First-principles data

[ωB97M-V/SMD//B3LYP-D4] third transition state in the aqueous cleavage of the Si-O bond of SiH(OH)2-OSiH3 (a cluster model of hydrogen silsesquioxane) by water (helped by H3PO4), 3 further explicit waters, etchant at 1 mol/L, associative path; at this point: Si-O breaks and H transfer: Si-O Wiberg bond order (bond to the leaving group) = 0.40, IAO net charge q(Si) of the central atom = 1.63 e, q_IAO(leaving O) = -0.94 e
[ωB97M-V/SMD//B3LYP-D4] intermediate in the aqueous cleavage of the Si-O bond of Si(CH3)-O at a corner of the cage Si4O6, whose other corners bear H (a cluster model of a low-k organosilicate) by HF2⁻, 3 further explicit waters, etchant at 1 mol/L, associative path; at this point: adduct: Si-O Wiberg bond order (bond to the leaving group) = 0.61, IAO net charge q(Si) of the central atom = 1.78 e, q_IAO(leaving O) = -0.99 e, new-bond Si–F Wiberg index = 0.45
[ωB97M-V/SMD//B3LYP-D4] second saddle point along the reaction coordinate for Si–O cleavage by OH⁻ in water (SiO2 modeled as a SiF3-OSi(OH)2F cluster), 3 further explicit waters, etchant at 1 mol/L, associative path; at this point: 2 H transfers: Si-O Wiberg bond order (bond to the leaving group) = 0.69, IAO net charge q(Si) of the central atom = 2.02 e, q_IAO(leaving O) = -1.04 e
[ωB97M-V/SMD//B3LYP-D4] the first intermediate in the aqueous cleavage of the Si-O bond of Si(OH)3-OAl(OH)2(H2O) (a cluster model of a silicate of Al) by water, 3 further explicit waters, in pure water, associative path; at this point: adduct: Si-O Wiberg bond order (bond to the leaving group) = 0.50, IAO net charge q(Si) of the central atom = 1.89 e, q_IAO(leaving O) = -0.87 e
[ωB97M-V/SMD//B3LYP-D4] third transition state in the aqueous cleavage of the Si-O bond of Si(OH)3-OTi(OH)3 (a cluster model of a silicate of Ti) by acid hydrolysis with H3O⁺, 3 further explicit waters, etchant at 1 mol/L, associative path; at this point: Si-O breaks: Si-O Wiberg bond order (bond to the leaving group) = 0.24, IAO net charge q(Si) of the central atom = 1.91 e, q_IAO(leaving O) = -0.65 e
[ωB97M-V/SMD//B3LYP-D4] the first transition state in the aqueous cleavage of the Si-O bond of Si(OH)3-OSn(OH)3 (a cluster model of a silicate of Sn) by water (helped by H3PO4), 3 further explicit waters, etchant at 1 mol/L, associative path; at this point: Si-O forms: Si-O Wiberg bond order (bond to the leaving group) = 0.74, IAO net charge q(Si) of the central atom = 1.88 e, q_IAO(leaving O) = -1.01 e, Si-O Wiberg bond order (forming bond) = 0.24
[ωB97M-V/SMD//B3LYP-D4] first transition state in the aqueous cleavage of the Si-O bond of Si(CH3)(OH)2-OSiH3 (a cluster model of a low-k organosilicate) by F⁻, 3 further explicit waters, etchant at 1 mol/L, associative path; at this point: Si-F forms: Si-O Wiberg bond order (bond to the leaving group) = 0.60, IAO net charge q(Si) of the central atom = 1.81 e, q_IAO(leaving O) = -1.02 e, Si-F Wiberg bond order (forming bond) = 0.18
[ωB97M-V/SMD//B3LYP-D4] second intermediate in Si–O bond cleavage of Si(OSiH3)(OH)2-OSiH3 (SiO2 cluster model) by HF in water, 2 further explicit waters, etchant at 1 mol/L, associative path; at this point: adduct: Si-O Wiberg bond order (bond to the leaving group) = 0.39, IAO net charge q(Si) of the central atom = 1.93 e, q_IAO(leaving O) = -0.85 e, new-bond Si–F Wiberg index = 0.52
[ωB97M-V/SMD//B3LYP-D4] the second transition state in the aqueous cleavage of the Si-O bond of Si(OSi(OH)3)F2-OSi(OH)3 (a cluster model of SiO2) by HF, 3 further explicit waters, etchant at 1 mol/L, associative path; at this point: H transfer: Si-O Wiberg bond order (bond to the leaving group) = 0.44, IAO net charge q(Si) of the central atom = 2.04 e, q_IAO(leaving O) = -0.91 e
[ωB97M-V/SMD//B3LYP-D4] intermediate in the aqueous cleavage of the Si-O bond of SiH-O at a corner of the cage Si4O6, whose other corners bear H (a cluster model of hydrogen silsesquioxane) by HF2⁻, 3 further explicit waters, etchant at 1 mol/L, associative path; at this point: adduct: Si-O Wiberg bond order (bond to the leaving group) = 0.62, IAO net charge q(Si) of the central atom = 1.64 e, q_IAO(leaving O) = -1.00 e, new-bond Si–F Wiberg index = 0.45
[ωB97M-V/SMD//B3LYP-D4] TS2 for Si–O cleavage in Si(OH)3-OSi(OH)3 (SiO2 cluster model) by F⁻ in water, 4 further explicit waters, etchant at 1 mol/L, associative path; at this point: Si-O breaks: Si-O Wiberg bond order (bond to the leaving group) = 0.20, IAO net charge q(Si) of the central atom = 1.94 e, q_IAO(leaving O) = -1.07 e
[ωB97M-V/SMD//B3LYP-D4] third transition state in the aqueous cleavage of the Si-O bond of Si(CH3)2(OH)-OSiH3 (a cluster model of a low-k organosilicate) by HF, 3 further explicit waters, etchant at 1 mol/L, associative path; at this point: Si-O breaks and H transfer: Si-O Wiberg bond order (bond to the leaving group) = 0.38, IAO net charge q(Si) of the central atom = 1.71 e, q_IAO(leaving O) = -0.95 e
[ωB97M-V/SMD//B3LYP-D4] first transition state in the aqueous cleavage of the Si-O bond of SiF3-OSO2OH (a cluster model of SiO2 in sulfuric acid) by H3PO4, 3 further explicit waters, etchant at 1 mol/L, associative path; at this point: Si-O forms: Si-O Wiberg bond order (bond to the leaving group) = 0.70, IAO net charge q(Si) of the central atom = 2.08 e, q_IAO(leaving O) = -0.95 e, Si-O Wiberg bond order (forming bond) = 0.22
[ωB97M-V/SMD//B3LYP-D4] second intermediate in the aqueous cleavage of the Si-O bond of Si(OSiH3)(OH)F-OSiH3 (a cluster model of SiO2) by water, 3 further explicit waters, in pure water, associative path; at this point: adduct: Si-O Wiberg bond order (bond to the leaving group) = 0.42, IAO net charge q(Si) of the central atom = 1.92 e, q_IAO(leaving O) = -0.87 e
[ωB97M-V/SMD//B3LYP-D4] second intermediate in the aqueous cleavage of the Si-O bond of Si(OSiH3)2F-OSiH3 (a cluster model of SiO2) by water (helped by H2PO4⁻), 3 further explicit waters, etchant at 1 mol/L, associative path; at this point: adduct: Si-O Wiberg bond order (bond to the leaving group) = 0.49, IAO net charge q(Si) of the central atom = 1.90 e, q_IAO(leaving O) = -0.99 e
[ωB97M-V/SMD//B3LYP-D4] second transition state in the aqueous cleavage of the Si-O bond of Si(OCH2CH3)3-OCH2CH3 by acid hydrolysis with H3O⁺, 3 further explicit waters, etchant at 1 mol/L, associative path; at this point: Si-O breaks and H transfer: Si-O Wiberg bond order (bond to the leaving group) = 0.22, IAO net charge q(Si) of the central atom = 1.87 e, q_IAO(leaving O) = -0.57 e
[ωB97M-V/SMD//B3LYP-D4] first intermediate in the aqueous cleavage of the Si-O bond of Si(NH2)2(OH)-OSiH3 (a cluster model of silicon oxynitride) by water, 3 further explicit waters, in pure water, associative path; at this point: adduct: Si-O Wiberg bond order (bond to the leaving group) = 0.58, IAO net charge q(Si) of the central atom = 1.81 e, q_IAO(leaving O) = -1.03 e
[ωB97M-V/SMD//B3LYP-D4] third transition state in the aqueous cleavage of the Si-O bond of Si(OSiH3)F2-OSiH3 (a cluster model of SiO2) by H3PO4 with H3O⁺, 3 further explicit waters, etchant at 1 mol/L, its parts already together, associative path; at this point: Si-O breaks: Si-O Wiberg bond order (bond to the leaving group) = 0.21, IAO net charge q(Si) of the central atom = 2.02 e, q_IAO(leaving O) = -0.86 e
[ωB97M-V/SMD//B3LYP-D4] the first transition state in the aqueous cleavage of the Si-O bond of Si(OH)-O at a corner of the cube Si8O12, whose other corners bear H (a cluster model of SiO2) by H3PO4, 3 further explicit waters, etchant at 1 mol/L, associative path; at this point: Si-O forms: Si-O Wiberg bond order (bond to the leaving group) = 0.61, IAO net charge q(Si) of the central atom = 1.90 e, q_IAO(leaving O) = -1.02 e, Si-O Wiberg bond order (forming bond) = 0.28
[ωB97M-V/SMD//B3LYP-D4] first intermediate in the aqueous cleavage of the Si-O bond of SiH-O at a corner of the cage Si4O6, whose other corners bear H (a cluster model of hydrogen silsesquioxane) by water, 3 further explicit waters, in pure water, associative path; at this point: adduct: Si-O Wiberg bond order (bond to the leaving group) = 0.63, IAO net charge q(Si) of the central atom = 1.59 e, q_IAO(leaving O) = -1.00 e
[ωB97M-V/SMD//B3LYP-D4] fourth transition state in the aqueous cleavage of the Si-O bond of Si(OSiH3)2(NH2)-OSiH3 (a cluster model of silicon oxynitride) by HF with H3O⁺, 3 further explicit waters, etchant at 1 mol/L, its parts already together, associative path; at this point: Si-O breaks: Si-O Wiberg bond order (bond to the leaving group) = 0.03, IAO net charge q(Si) of the central atom = 1.92 e, q_IAO(leaving O) = -0.91 e
[ωB97M-V/SMD//B3LYP-D4] the second transition state in the aqueous cleavage of the Si-O bond of Si(OH)3-OSi(OH)3 (a cluster model of SiO2) by OH⁻, 3 further explicit waters, etchant at 1 mol/L, associative path; at this point: Si-O breaks: Si-O Wiberg bond order (bond to the leaving group) = 0.25, IAO net charge q(Si) of the central atom = 1.89 e, q_IAO(leaving O) = -1.05 e
[ωB97M-V/SMD//B3LYP-D4] the second transition state in the aqueous cleavage of the Si-O bond of Si(OH)3-OAs(OH)2 (a cluster model of arsenic-doped oxide) by HF, 3 further explicit waters, etchant at 1 mol/L, associative path; at this point: Si-O breaks and H transfer: Si-O Wiberg bond order (bond to the leaving group) = 0.40, IAO net charge q(Si) of the central atom = 1.90 e, q_IAO(leaving O) = -0.85 e
[ωB97M-V/SMD//B3LYP-D4] third intermediate in the aqueous cleavage of the Si-O bond of Si(NH2)3-OSiH3 (a cluster model of silicon oxynitride) by water, 3 further explicit waters, in pure water, associative path; at this point: adduct: Si-O Wiberg bond order (bond to the leaving group) = 0.64, IAO net charge q(Si) of the central atom = 1.78 e, q_IAO(leaving O) = -1.03 e
[ωB97M-V/SMD//B3LYP-D4] the second transition state in the aqueous cleavage of the Si-O bond of Si(OH)F2-OSi(OH)3 (a cluster model of SiO2) by acid hydrolysis with H3O⁺, 3 further explicit waters, etchant at 1 mol/L, associative path; at this point: H transfer: Si-O Wiberg bond order (bond to the leaving group) = 0.44, IAO net charge q(Si) of the central atom = 2.01 e, q_IAO(leaving O) = -0.90 e
[ωB97M-V/SMD//B3LYP-D4] second intermediate in the aqueous cleavage of the Si-O bond of Si(OH)3-OAl(OH)2(H2O) (a cluster model of a silicate of Al) by HF with H3O⁺, 3 further explicit waters, etchant at 1 mol/L, its parts already together, associative path; at this point: adduct: Si-O Wiberg bond order (bond to the leaving group) = 0.40, IAO net charge q(Si) of the central atom = 1.93 e, q_IAO(leaving O) = -0.86 e, new-bond Si–F Wiberg index = 0.52
[ωB97M-V/SMD//B3LYP-D4] fourth transition state in the aqueous cleavage of the Si-O bond of Si(OH)2F-OSiH3 (a cluster model of SiO2) by water (helped by H2SO4), 3 further explicit waters, etchant at 1 mol/L, its parts already together, associative path; at this point: Si-O breaks: Si-O Wiberg bond order (bond to the leaving group) = 0.20, IAO net charge q(Si) of the central atom = 1.97 e, q_IAO(leaving O) = -0.86 e
[ωB97M-V/SMD//B3LYP-D4] fourth transition state in the aqueous cleavage of the Si-O bond of Si(OSiH3)2F-OSiH3 (a cluster model of SiO2) by NH3, 3 further explicit waters, etchant at 1 mol/L, associative path; at this point: Si-O breaks (remark: the vibrations don't confirm a saddle): Si-O Wiberg bond order (bond to the leaving group) = 0.07, IAO net charge q(Si) of the central atom = 1.89 e, q_IAO(leaving O) = -0.90 e
[ωB97M-V/SMD//B3LYP-D4] SiO2 cluster model Si(OH)3-OSiH3 in the intermediate state of its Si–O bond-breaking reaction with OH⁻ in water, 4 further explicit waters, etchant at 1 mol/L, associative path; at this point: adduct: Si-O Wiberg bond order (bond to the leaving group) = 0.51, IAO net charge q(Si) of the central atom = 1.85 e, q_IAO(leaving O) = -1.02 e
[ωB97M-V/SMD//B3LYP-D4] second transition state in the aqueous cleavage of the Si-O bond of Si(NH2)3-OSiH3 (a cluster model of silicon oxynitride) by HF with H3O⁺, 3 further explicit waters, etchant at 1 mol/L, its parts already together, associative path; at this point: 2 H transfers: Si-O Wiberg bond order (bond to the leaving group) = 0.66, IAO net charge q(Si) of the central atom = 1.81 e, q_IAO(leaving O) = -1.02 e
[ωB97M-V/SMD//B3LYP-D4] first intermediate in the aqueous cleavage of the Si-O bond of SiF3-OSi(OH)3 (a cluster model of SiO2) by water (helped by NH4⁺), 3 further explicit waters, etchant at 1 mol/L, associative path; at this point: adduct: Si-O Wiberg bond order (bond to the leaving group) = 0.69, IAO net charge q(Si) of the central atom = 2.05 e, q_IAO(leaving O) = -1.02 e
[ωB97M-V/SMD//B3LYP-D4] first transition state in the aqueous cleavage of the Si-O bond of SiF3-OSO2OH (a cluster model of SiO2 in sulfuric acid) by water (helped by H3PO4), 3 further explicit waters, etchant at 1 mol/L, associative path; at this point: Si-O forms: Si-O Wiberg bond order (bond to the leaving group) = 0.71, IAO net charge q(Si) of the central atom = 2.08 e, q_IAO(leaving O) = -0.96 e, Si-O Wiberg bond order (forming bond) = 0.21